Computed values

Formula	Space group	System	Theory	Result	measured
MoHgLiO4	P-1	-	DFT (PBEsol)	crystallographic density D_x 5.80 g/cc	-
ZrScTlS6	C2/m	-	r2SCAN+rVV10	crystallographic density D_x 4.49 g/cc; cohesive energy (E_coh) 4.77 eV atom⁻¹	-
Al2BiAsO6	R3	-	r2SCAN meta-GGA	crystallographic density D_x 5.31 g/cc; formation energy with respect to competing phases 29 meV per atom; cohesive energy (E_coh) 5.24 eV atom⁻¹	-
B1 zirconium nitride	-	-	r2SCAN+rVV10	crystallographic density D_x 7.29 g/cc; cohesive energy (E_coh) 7.41 eV atom⁻¹; DOS at the Fermi level 0.32 per eV per atom	density 7.32 g/cm³ (cubic, 293 K), cohesive energy 7.25 eV per atom (NaCl type)
Ni3Gd5	P6_3/mcm	-	DFT (PBE)	crystallographic density D_x 8.62 g/cc; formation energy with respect to competing phases 54 meV per atom; cohesive energy (E_coh) 4.35 eV atom⁻¹; DOS at the Fermi level 1.07 per eV per atom	-
W3Y2Si4	P2_1/c	-	DFT (PBE)	crystallographic density D_x 9.22 g/cc; formation energy with respect to competing phases -42 meV per atom; cohesive energy (E_coh) 6.29 eV atom⁻¹; DOS at the Fermi level 0.33 per eV per atom	-
double perovskite IrLuBa2O6	-	-	r2SCAN meta-GGA	crystallographic density D_x 8.62 g/cc; cohesive energy (E_coh) 5.89 eV atom⁻¹; DOS at the Fermi level 0.30 per eV per atom	-
Ga2EuTe4	I422	-	DFT (PBE)	crystallographic density D_x 5.82 g/cc; formation energy with respect to competing phases 15 meV per atom; cohesive energy (E_coh) 3.12 eV atom⁻¹; DOS at the Fermi level 0.33 per eV per atom	-
ZrZnAl2	P42/mmc	-	r2SCAN meta-GGA	crystallographic density D_x 5.23 g/cc; formation energy with respect to competing phases -15 meV per atom; cohesive energy (E_coh) 4.10 eV atom⁻¹; DOS at the Fermi level 0.24 per eV per atom	-
Be3B11C2	Cm	-	r2SCAN meta-GGA	crystallographic density D_x 2.45 g/cc; formation energy with respect to competing phases 84 meV per atom; cohesive energy (E_coh) 6.02 eV atom⁻¹; DOS at the Fermi level 0.15 per eV per atom	-
WRuLiO6	R3	-	r2SCAN meta-GGA	crystallographic density D_x 6.52 g/cc; cohesive energy (E_coh) 5.45 eV atom⁻¹	-
InAgZr2	I4/mmm	-	r2SCAN meta-GGA	crystallographic density D_x 7.99 g/cc; formation energy with respect to competing phases 50 meV per atom; cohesive energy (E_coh) 4.38 eV atom⁻¹; DOS at the Fermi level 0.66 per eV per atom	-
PtZrAs	F-43m	NSP calculation	r2SCAN meta-GGA	crystallographic density D_x 9.88 g/cc; cohesive energy (E_coh) 5.58 eV atom⁻¹; DOS at the Fermi level 1.45 per eV per atom	-
MoWI2Br4	Pmma	-	r2SCAN+U	crystallographic density D_x 4.94 g/cc	-
Na3CoO3	P-1	-	r2SCAN meta-GGA	crystallographic density D_x 3.08 g/cc; formation energy with respect to competing phases -9 meV per atom; cohesive energy (E_coh) 3.85 eV atom⁻¹	-
AuFe2NaKO3	C2	-	r2SCAN meta-GGA	crystallographic density D_x 4.96 g/cc; formation energy with respect to competing phases 253 meV per atom; cohesive energy (E_coh) 4.07 eV atom⁻¹; DOS at the Fermi level 0.20 per eV per atom	-
Ag2BaSb4	Fddd	-	r2SCAN meta-GGA	crystallographic density D_x 6.20 g/cc; formation energy with respect to competing phases 92 meV per atom; cohesive energy (E_coh) 2.88 eV atom⁻¹; DOS at the Fermi level 0.08 per eV per atom	-
Ti5SnS4	P-6m2	-	DFT (PBE)	crystallographic density D_x 5.02 g/cc; formation energy with respect to competing phases 114 meV per atom; cohesive energy (E_coh) 5.33 eV atom⁻¹; DOS at the Fermi level 0.31 per eV per atom	-
ZnPt2Fe	I4/mmm	-	r2SCAN meta-GGA	crystallographic density D_x 15.05 g/cc; formation energy with respect to competing phases 0 meV per atom; cohesive energy (E_coh) 4.86 eV atom⁻¹; DOS at the Fermi level 0.21 per eV per atom	-
rock-salt scandium monocarbide	Fm-3m	-	DFT (PBE)	crystallographic density D_x 3.69 g/cc; cohesive energy (E_coh) 6.14 eV atom⁻¹; DOS at the Fermi level 0.71 per eV per atom	density 3.59 g/cm³
ZnMgK2Sb2	P-4m2	-	rev-vdW-DF2	crystallographic density D_x 3.81 g/cc; formation energy with respect to competing phases 19 meV per atom	-
VLi8O6	R-3	-	r2SCAN meta-GGA	crystallographic density D_x 2.78 g/cc; formation energy with respect to competing phases 42 meV per atom; cohesive energy (E_coh) 4.46 eV atom⁻¹	-
SnPd6Sb	Fm-3m	-	r2SCAN meta-GGA	crystallographic density D_x 11.31 g/cc; formation energy with respect to competing phases 35 meV per atom; cohesive energy (E_coh) 4.23 eV atom⁻¹; DOS at the Fermi level 0.41 per eV per atom	-
LaTeI	P2_1/c	-	r2SCAN+rVV10	crystallographic density D_x 5.57 g/cc; formation energy with respect to competing phases 38 meV per atom; cohesive energy (E_coh) 4.53 eV atom⁻¹	-